Q: What does PBEsol give for a slab model of the (0001) surface of PdRh (about 9 Å thick ({0001} on the underlying hexagonal axes), with Ni for the outermost Pd)?
A: The D(E) averaged from about 0.2 eV below to about 0.2 eV above E_F is 2.156 states/eV per atom, the degree of spin polarisation around E_F is -27.56 % and the max. atomic spin moment m_s is 0.677 μB.